Simulation summary

Calculations on the reaction O-H* + MoO2Cl2 → O-MoO2Cl* + HCl at a full inhibitor layer of bis(dimethylamino)dimethylsilane (bound by SiMe2(NMe2)2 + H* → SiC4H12N* + C2H7N; 3.1 per nm²), less one molecule per cell, on amorphous Ta₂O₅ with 4.7 OH/nm² (lateral cell area 1.27 nm², under 10 Pa of gas) with transition-state theory on rev-vdW-DF2//r2SCAN+rVV10 (remark: not checked against measurements; one patch of a glass that a learned potential made; the slab has a lower form; with estimated vibrations) yield an Arrhenius activation energy of the surface reaction starting from the adsorbed state at 400 °C of 0.33 eV, a log10 of the rate constant from the adsorbed state in s⁻¹ at 400 °C of 9.4, a log10 of the backward rate constant (s⁻¹) at 400 °C of 10.5 and a log10 of the reactive sticking probability at 400 °C of -5.1.